{"compound": "[Hg(C₂H₈N₂)(H₂O)₃]²⁺ in aqueous solution", "system": "distorted square pyramidal, singlet, ligand bound by 2 amine N; ligand, in any protonation state: ethylenediamine", "method": "B3LYP-D4/C-PCM with no outer waters", "bond length from Hg to the ligand's amine N [Å]": 2.304, "shortest bond length from Hg to water [Å]": 2.264, "longest bond length from Hg to water [Å]": 2.584}